crystal  case  method  remark  result
indium-doped wurtzite GaN (33.3% of cation sites)  (0001) film, -2% biaxial strain, one Ga$_{32}$In$_{16}$N$_{48}$ SQS, single-domain  GGA-PBEsol  not checked against measurements  piezoelectric constant e33 0.67 C/m²; piezoelectric constant e31 -0.68 C/m²; piezoelectric constant e15 -0.45 C/m²; piezoelectric constant e31,f of a clamped film -0.88 C/m²
a 2-atom Rh cluster on Si(110), with one H on each top Si atom  lowest form found, including any reaction with the surface  GGA-PBEsol  the same calculation in r2SCAN+rVV10 missed its lab check; it reacts with the surface, and a lower structure may well be missing  binding energy per atom against isolated adatoms (positive if bound) 0.63 eV; energy per atom relative to the bulk metal 0.65 eV; binding energy per atom against free atoms (positive if bound) 6.02 eV